hcp Mg (P63/mmc)
functional: RPBE + Boltzmann transport with electron-phonon scattering
a-axis phonon-limited resistivity at 295 K: 4.31 uOhm cm
phonon-limited electrical resistivity along c at 295 K: 3.61 uOhm cm
electron-phonon resistivity ρ_e-ph at 295 K (inverse of the orientationally averaged conductivity): 4.05 uOhm cm
phonon-limited electron mean free path at 295 K, calculated as ρλ divided by the phonon-limited resistivity: 23.8 nm

the reaction AlH2(iPr-amd)* → AlH2* + iPr-amd* on Al/Co-terminated CoAl(110), iPr-amd: N,N'-diisopropylacetamidinate
functional: harmonic transition-state theory on RPBE//rev-vdW-DF2
remark: only an estimate, as no saddle converged; further bonds break past the saddle
log10 k_fwd (s⁻¹) at 200 °C: -24.8
log10 k_fwd (s⁻¹) at 300 °C: -18.2
log10 k_fwd (s⁻¹) at 400 °C: -13.5
common logarithm of the rate constant of the back reaction in s⁻¹ per site, at 300 °C and unit coverages: 3.3
log10 of the reactive uptake coefficient per gas-surface collision at T = 300 °C: -14.8

cubic HfN (Fm-3m), Pt diffusion via vacancies, substitutional on the N site, paired with a N vacancy, chemical potentials limited by the elemental phases or spontaneous vacancy formation, competing compounds neglected
functional: optB86b-vdW on r2SCAN geometries
remark: the same calculation in r2SCAN missed its lab check; diffusion in real samples may be far faster
Hf-rich activation energy for diffusion via equilibrium vacancies: 3.32 eV
N-rich activation energy for diffusion via equilibrium vacancies: 4.97 eV

gas-phase dissociative ionization e⁻ + SiH2(NMe2) → SiH(NMe2)⁺ + H + 2 e⁻
functional: CCSD(T)//ωB97X-D3(BJ)
remark: not checked against measurements
thermochemical onset at 0 K: 10.18 eV

Ge–H bond cleavage in the germanium cluster model Ge(GeH3)2(OH)-H by HF2⁻ in aqueous solution, associative attack at 1 molar etchant, with 3 more water molecules included explicitly
functional: ωB97M-V/C-PCM//B3LYP-D4
remark: this method missed its lab check; the change with temperature is unreliable; ωB97M-V's barriers for Ge and SiGe are far above those from measured etch rates
log10 of the Eyring rate constant per bond (s⁻¹) at 80 °C and 1 M etchant: -6.4

the gas-phase dissociation CF3CF=CHF → CF3CCHF + F, parent molecule: (Z)-1,2,3,3,3-pentafluoropropene
functional: CCSD(T)//ωB97X-D3(BJ)
remark: not checked against measurements
bond dissociation energy at 0 K: 5.20 eV

reaction Ni(Me-amd)2(g) + Si2H6(g) → NiSi2(s) + HMe-amd(g) + CH3NCCH2(g) + CH2NH(g) + 3 H2(g), HMe-amd: N,N'-dimethylacetamidine, Me-amd: N,N'-dimethylacetamidinate
functional: rev-vdW-DF2
remark: this method missed its lab check, putting depositions too far uphill
electronic reaction energy ΔE_r: 0.07 eV
reaction free energy at 200 °C with each gas at 1 bar: -2.65 eV
reaction free energy at 300 °C with each gas at 1 bar: -3.16 eV
reaction free energy at 400 °C with each gas at 1 bar: -3.67 eV

gaseous MoCl3(PMe3)⁻, quintet, anion of: trichloro(trimethylphosphine)molybdenum
functional: ωB97X-D3(BJ)
maximum bond angle θ(Cl-Mo-P): 177 deg

otherwise H-terminated Si(001)-(2×1), reaction Si2H6(g) → Si2H5* + H* (dissociative adsorption) at the two atoms of one dimer (bare Ge and bare Ge), in-plane supercell area 2.36 nm²
functional: r2SCAN+rVV10
Si-Ge bond length of the newly formed bond in the product: 2.38 Å
H-Ge bond length of the newly formed bond in the product: 1.54 Å

4H-SiC (P63mc), interstitial Cu, in its lowest form at each charge
functional: DD-r2SCAN
remark: not checked against measurements
relaxation volume for q = +1, E_F at the VBM: 10.0 Å3
defect relaxation volume in charge state +1 at E_F = E_CBM: 10.5 Å3
sensitivity of the defect formation energy to biaxial tensile strain in the (001) plane, charge state +1, electron chemical potential at the VBM: -303 meV/%
dE^f/dε under [100] uniaxial tension, charge state +1, E_F = E_V: -121 meV/%

a (001) superlattice of rutile TiO2 and GeO2, 2 and 2 cation planes in turn, stress-free, space group P-421m, the ideal rutile cell's axes a ≤ b
functional: r2SCAN+rVV10
remark: not checked against measurements
lattice parameter a: 4.482 Å
unit-cell dimension b: 4.482 Å
c-axis length: 2.935 Å
unit-cell volume per formula unit (V/Z): 29.48 Å3

(110) SrTiO3/BaZrO3 perovskite SL, 3 and 1 cation planes in turn, stress-free, space group Pmc21, pseudocubic axes a ≤ b
functional: r2SCAN+rVV10
remark: this method missed its lab check; the cell is polar, so this may be a frozen ferroelectric's response; omits the quantum motion that keeps real SrTiO3 non-polar
soft TO mode frequency for E ∥ a: 46 1/cm
soft-mode wavenumber along b: 46 1/cm
soft-mode wavenumber along c: 144 1/cm
fractional soft-mode contribution to ε_ion along a: 0.18
fractional soft-mode contribution to ε_ion along b: 0.18
relative weight of the soft mode in the phonon part of the permittivity (E ∥ c): 0.38

beta-Si3N4, vacancy–Si complex (Vac_{N}–Si_{N}), ground-state structure at each charge state q
functional: r2SCAN
remark: its two charges lie on unlike sites or axes; not checked against measurements
(+1/0) thermodynamic transition level above the valence band edge: 1.31 eV
pressure coefficient of the (+1/0) charge transition level with respect to the valence band edge: 9 meV/GPa
shift per unit pressure of the (+1/0) trap depth measured from the conduction band edge, E_C − E_T: 6 meV/GPa

hexagonal Co (P63/mmc), interstitial B atom, ferromagnetic, B2H6 and H2 partial pressures of 1 bar each, assuming no compound formation
functional: r2SCAN on rescaled RPBE geometries
remark: the same calculation in RPBE missed its lab check on heats of solution; this functional tends to overestimate metals' moments
log₁₀ c_eq (dissolved B atoms per host atom, T = 100 °C): -6.4

Al-site vacancy at the Al2Ca(311) surface (C15, Ca-terminated), unreconstructed surface, lowest-energy termination
functional: PBEsol + transition-state theory with r2SCAN vibrations
remark: the same calculation in r2SCAN missed its lab check on pure metals' adatoms; this ideal face wouldn't be stable in equilibrium
log10 D_defect (cm²/s) at 300 °C, ∥ [0-11]: -9.2
log10(δD_s / cm³ s⁻¹) at 100 °C along [0-11], stoichiometric crystal: -24.4
log10(δD_s / cm³ s⁻¹) at 300 °C along [0-11], stoichiometric crystal: -19.0
log10(δD_s / cm³ s⁻¹) at 400 °C along [0-11], stoichiometric crystal: -17.5

aqueous [SiH2(BH3)(SiH2OH)]⁻ → [SiH2(BH3)(OSiH2OH)]⁻ conversion by H2O2 with release of H2O, 1 M undissociated species in pure water, implicit solvent only
functional: ωB97M-V/SMD//B3LYP-D4
remark: checked against only a few measurements
Gibbs free energy change for the reaction at 25 °C: -533.8 kJ mol⁻¹
electronic reaction energy: -555.4 kJ mol⁻¹

dissociation of adsorbed MoNI3 into adsorbed MoI3 and N on Mo/N-terminated β-Mo2N(001)
functional: harmonic transition-state theory on optB88-vdW//rev-vdW-DF2
remark: the same calculation in rev-vdW-DF2 missed its lab check on barriers; the program warned about an electronic state; the barrier may be far too high, as the path may not begin at the reactant's lowest pose; only an estimate, as no saddle converged
log10 k_fwd (s⁻¹) at 200 °C: 1.3
log10 k_fwd (s⁻¹) at 300 °C: 3.3
log10 k_fwd (s⁻¹) at 400 °C: 4.7

reaction of the HF2⁻ anion with Sc(OH)F(H2O)–OSc(OH)2(H2O) (model compound for Sc2O3) that cleaves the Sc–O linkage in water, 3 extra explicit H2O, [etchant] = 1 M, incoming ligand coordinates to the metal first
functional: PBE0-D3(BJ)/SMD//B3LYP-D4
remark: this method missed its lab check; includes the metal's uptake of water; the metal may hold too few waters; forms with a further bridge, which can be much lower, were left out
G(reactant complex) − G(separated reactants) at 25 °C: -43.2 kJ mol⁻¹
first transition-state free energy referenced to the reactants at infinite separation (scandium–fluorine bond formation, 25 °C): -35.2 kJ mol⁻¹
G_rel of the 1st intermediate (intact bond, new metal-bound group other than H2O, T = 25 °C, referenced to separated reactants): -97.1 kJ mol⁻¹
G(TS2) − ΣG(isolated reactants) for the Sc–F bond-forming step at 25 °C: -66.2 kJ mol⁻¹
relative free energy of the bond-intact second intermediate bearing a new non-aqua ligand on the metal (25 °C, sum of isolated reactants set to zero): -118.1 kJ mol⁻¹
ΔG(TS3, Sc–O cleavage) vs. separated reactants at 25 °C: -72.8 kJ mol⁻¹

an O vacancy near the interface of SiO2 on Si(111), 2.5 Å into the amorphous SiO2 from interface 2, at a site bonded to 2 Si
functional: r2SCAN
remark: one site in one model; a lower state of another sort isn't counted; the same calculation in HSE06 missed its lab check
effective U for charge state +1: -3.01 eV

amorphous InGaZnO_x (In/Ga/Zn molar ratio 4/2/3), In atom (bonded to 5 O at 2.02 to 2.61 Å), undefected host, quenched structure no. 2
functional: HSE06 on r2SCAN geometries
remark: such values missed their lab check, which had only other elements; a learned potential made the glass
¹¹⁵In NQCC (C_Q): 217 MHz

Zr(NMe2)4 adsorbed on hydroxylated anatase TiO2(001), with 4.7 terminal OH per nm², coverage 0.78 per nm², reacted: ZrC8H26N4 (with H2 from the surface, on O)
functional: rev-vdW-DF2//r2SCAN+rVV10
remark: not checked against measurements; the real surface's reconstruction is left out; other products may be lower
energy change on reactive adsorption of the gas-phase molecule (negative if exothermic): -3.33 eV

gas-phase negative ion formation via e⁻ + BHF2 → BHF + F⁻
functional: B2GP-PLYP-D3(BJ)//ωB97X-D3(BJ)
remark: not checked against measurements
thermochemical onset at 0 K: 4.00 eV

gaseous CFCl2, name: dichlorofluoromethyl radical
functional: PBE0-D3(BJ)//ωB97X-D3(BJ)
remark: not checked against measurements
VIE: 9.28 eV
VEA: 0.56 eV
VDE (anion): 3.19 eV

NH2⁺ + MoF + 2e⁻ fragmentation channel of gas-phase MoF(NH2) under electron impact
functional: ωB97M-V//ωB97X-D3(BJ)
remark: not checked against measurements
thermochemical onset at 0 K: 14.59 eV